DFT results

N2 Pb1 Si4 Zn1 (P-6m2, hexagonal), in the ZnPbGe4N2 lattice by r²SCAN+rVV10 → mean distance to the nearest neighbour 2.295 Å, mean distance from the Si site to its 3 nearest neighbours 2.241 Å
CaSeO3 (P21/c), +1.5% biaxial strain in the (010) plane, other dimensions held by r2SCAN meta-GGA → mean distance to the nearest neighbour 1.843 Å, shortest distance from O to its first shell of neighbours 1.702 Å, longest distance from O to its first shell of neighbours 1.726 Å
PuGe2 (C2/c), +2.25% uniaxial strain along [001], other dimensions held by DFT (PBEsol) (remark: doubtful: the cells may differ in a second way, such as a distortion that only some of them made, so their differences needn't come from the stated change) → mean distance to the nearest neighbour 2.647 Å, shortest distance from Ge to its first shell of neighbours 2.444 Å, longest distance from Ge to its first shell of neighbours 2.552 Å
ScMn2Al4 (I4/mmm), on the lattice of ScMn2Ga4 by r2SCAN meta-GGA → mean distance to the nearest neighbour 2.606 Å, mean distance from the Al site to its 9 nearest neighbours 2.681 Å
Al2 Ga1 N6 Sc3 (Cm, monoclinic), +1.6% [001] uniaxial strain, lateral dimensions fixed by r2SCAN meta-GGA → mean distance to the nearest neighbour 1.973 Å, shortest distance from Sc to its first shell of neighbours 2.042 Å, longest distance from Sc to its first shell of neighbours 2.474 Å
Cl1 I5 K2 Na4 (C2/m, monoclinic), +3.6% shear deformation between [010] and [001] by HSE06 hybrid DFT → mean distance to the nearest neighbour 3.144 Å, shortest distance from K to its first shell of neighbours 3.088 Å, longest distance from K to its first shell of neighbours 3.488 Å
Bi3 Ga4 Sb1 (R3m, rhombohedral), +3.38% shear deformation between [1-100] and [0001] by r2SCAN meta-GGA → mean distance to the nearest neighbour 2.705 Å
NiCo2Sn2 (Pmma), on the lattice of NiCo2Ge2 by DFT (PBEsol) → mean distance to the nearest neighbour 2.357 Å, mean distance from the Sn site to its first shell of neighbours 2.438 Å
Hf1 S4 Se6 Sn4 (P3m1, trigonal), in the Sn4GeS4Se6 lattice by HSE06+D3 → mean distance to the nearest neighbour 2.613 Å, mean distance from the Hf site to its 6 nearest neighbours 2.601 Å
ordered Sn0.5Ge2.5N4 (F-43m, cubic), in the SnSi5N8 lattice by HSE06 hybrid DFT → mean distance to the nearest neighbour 1.862 Å, mean distance from the Ge site to its first shell of neighbours 1.896 Å
lanthanum indate (Pnma, orthorhombic), in the LaMnO3 lattice by r2SCAN meta-GGA → mean distance to the nearest neighbour 2.095 Å, mean distance from the In site to its 6 nearest neighbours 2.054 Å
Co3 Mo1 W2 (Pmm2, orthorhombic), +2.4% biaxial strain parallel to (010), zero out-of-plane strain by r2SCAN meta-GGA → mean distance to the nearest neighbour 2.584 Å, shortest distance from Mo to its first shell of neighbours 2.650 Å, longest distance from Mo to its first shell of neighbours 2.982 Å
P1 S2 Sc4 Se1 (P2/m, monoclinic), +2% biaxial strain parallel to (100), zero out-of-plane strain by r2SCAN meta-GGA → mean distance to the nearest neighbour 2.649 Å, shortest distance from Se to its first shell of neighbours 2.770 Å, longest distance from Se to its first shell of neighbours 2.781 Å
As1 B1 In1 P1 (R3m, rhombohedral), in the GaBPAs lattice by r2SCAN meta-GGA → mean distance to the nearest neighbour 2.106 Å, mean distance from the In site to its 4 nearest neighbours 2.407 Å
Cd4 S1 Se2 Sn1 Te2 (C2/m, monoclinic), in the Pb4SnSTe2Se2 lattice by r2SCAN meta-GGA → mean distance to the nearest neighbour 2.841 Å, mean distance from the Cd site to its 6 nearest neighbours 3.125 Å
Pt4Cu2InGa (P4/mmm), on the lattice of Pt4Ag2InGa by r2SCAN meta-GGA → mean distance to the nearest neighbour 2.758 Å, mean distance from the Cu site to its 12 nearest neighbours 2.834 Å
NbAuGa (P-6m2), on the lattice of ZrAuGa by DFT (PBEsol) → mean distance to the nearest neighbour 2.653 Å, mean distance from the Nb site to its 14 nearest neighbours 3.056 Å
alpha-oxygen (C2/m, monoclinic), input structure in space group C2/c by r²SCAN+D3(BJ) (remark: doubtful) → mean distance to the nearest neighbour 1.205 Å, lattice constant a 4.175 Å, lattice constant b 5.348 Å, lattice constant c 3.389 Å, shortest distance from O to another atom 1.205 Å
C1 Hf3 N3 Nb1 (Amm2, orthorhombic), -1.5% biaxial strain parallel to (001), zero out-of-plane strain by r2SCAN meta-GGA → mean distance to the nearest neighbour 2.212 Å, shortest distance from C to its first shell of neighbours 2.193 Å, longest distance from C to its first shell of neighbours 2.224 Å
Bi3 In1 Ni2 (Amm2, orthorhombic), in the Ag2InBi3 lattice by r2SCAN meta-GGA → mean distance to the nearest neighbour 2.755 Å, mean distance from the Ni site to its first shell of neighbours 2.955 Å
Fe2 Pd1 Te4 (C2/m, monoclinic), spiral magnetic structure, 90° turn angle by DFT (PBEsol) → mean distance to the nearest neighbour 2.576 Å
Br6 Ca1 Sr2 (C2/m, monoclinic), +1.5% [001] uniaxial strain, lateral dimensions fixed by HSE06+D3 → mean distance to the nearest neighbour 2.977 Å, shortest distance from Ca to its first shell of neighbours 2.923 Å, longest distance from Ca to its first shell of neighbours 2.947 Å
ordered SnSe0.5Te0.5, free-standing 2D crystal, in the Ge2SeTe lattice by rev-vdW-DF2 → mean distance to the nearest neighbour 2.878 Å, height between the outermost atoms 9.221 Å, mean distance from the Sn site to its first shell of neighbours 2.919 Å
Ba2SrFe3O9 (P-3m1), +0.75% shear strain between [11-20] and [1-100] by r2SCAN meta-GGA → mean distance to the nearest neighbour 2.107 Å
MgHg5S6 (R32), on the lattice of MgHg5Se6 by r2SCAN meta-GGA → mean distance to the nearest neighbour 2.618 Å, mean distance from the S site to its first shell of neighbours 2.677 Å
Cd3 Hg4 Se2 Te5 (R3m, rhombohedral), in the Hg4Zn3Se2Te5 lattice by r2SCAN meta-GGA → mean distance to the nearest neighbour 2.690 Å, mean distance from the Cd site to its 4 nearest neighbours 2.707 Å
Ag1 Cl6 Rb1 Ru1 (P312, trigonal), in the KAgRuCl6 lattice by r2SCAN meta-GGA → mean distance to the nearest neighbour 2.460 Å, mean distance from the Rb site to its 6 nearest neighbours 3.150 Å
C1 N3 V2 Zr2 (Cmmm, orthorhombic), in the Ti2V2CN3 lattice by r2SCAN meta-GGA → mean distance to the nearest neighbour 2.046 Å, mean distance from the Zr site to its 6 nearest neighbours 2.096 Å
Ag2 Cu2 In1 Mg1 Sc2 (P-4m2, tetragonal), in the Sc2Ag2Cu2InGa lattice by r2SCAN meta-GGA → mean distance to the nearest neighbour 2.781 Å, mean distance from the Mg site to its 8 nearest neighbours 2.770 Å
BaSr3O8 (Pmm2), +1.12% shear strain between [001] and [100] by r2SCAN meta-GGA → mean distance to the nearest neighbour 1.845 Å, shortest distance from O to its first shell of neighbours 1.498 Å, longest distance from O to its first shell of neighbours 1.515 Å
Ti2CSn (P63/mmc), on the lattice of Ti2CGe by r2SCAN meta-GGA → mean distance to the nearest neighbour 2.262 Å, mean distance from the Sn site to its 12 nearest neighbours 2.937 Å
HfWZr2Si4 (Pmm2), on the lattice of HfWTi2Si4 by DFT (PBEsol) → mean distance to the nearest neighbour 2.608 Å, mean distance from the Zr site to its 12 nearest neighbours 2.812 Å